First-principles data

Cd$_{8}$SSe$_{3}$Te$_{4}$ in Pm by DFT-PBEsol => density 5.682 g/cm³, mean distance to the nearest neighbour 2.672 Å, lattice constant a 7.660 Å, lattice constant b 4.433 Å, lattice constant c 14.68 Å, β of the conventional cell 100.1 °
CdPbSn$_{2}$Te$_{4}$ in Cmmm by DFT-PBEsol => density 7.310 g/cm³, mean distance to the nearest neighbour 3.073 Å, lattice constant a 8.805 Å, lattice constant b 12.48 Å, lattice constant c 4.412 Å, mean distance from Pb to its 6 nearest neighbours 3.209 Å
KRbReBr6 in F-43m by DFT-PBEsol (remark: not the ground state) => density 4.691 g/cm³, mean distance to the nearest neighbour 2.763 Å, lattice constant a 10.38 Å, mean distance from Rb to its 12 nearest neighbours 3.671 Å, mean distance from K to its 12 nearest neighbours 3.671 Å
AsNaPb$_{2}$RbSb in Cm by DFT-PBEsol => density 5.940 g/cm³, mean distance to the nearest neighbour 2.967 Å, lattice constant a 25.07 Å, lattice constant b 4.412 Å, lattice constant c 7.625 Å, β of the conventional cell 107.5 °
CoMoRu$_{5}$Ta in I4mm by DFT-r2SCAN => density 12.58 g/cm³, mean distance to the nearest neighbour 2.661 Å, lattice constant a 5.408 Å, lattice constant c 15.19 Å, mean distance from Ta to its 12 nearest neighbours 2.709 Å, mean distance from Mo to its 12 nearest neighbours 2.687 Å
Mo$_{4}$Pd$_{4}$VW$_{7}$ in I4mm by DFT-r2SCAN => density 14.49 g/cm³, mean distance to the nearest neighbour 2.698 Å, lattice constant a 4.507 Å, lattice constant c 24.23 Å, mean distance from V to its 14 nearest neighbours 2.913 Å, mean distance from W to its 14 nearest neighbours 2.898 Å
Cs2Fe4SbP3 in Amm2 by DFT-PBEsol => density 5.491 g/cm³, mean distance to the nearest neighbour 2.472 Å, lattice constant a 5.421 Å, lattice constant b 5.408 Å, lattice constant c 14.52 Å, mean distance from P to its 4 nearest neighbours 2.158 Å
O$_{8}$SnTiZr$_{2}$ in Pmma by DFT-HSE06 => density 5.507 g/cm³, mean distance to the nearest neighbour 2.026 Å, lattice constant a 6.759 Å, lattice constant b 3.164 Å, lattice constant c 13.45 Å, mean distance from Ti to its 6 nearest neighbours 1.995 Å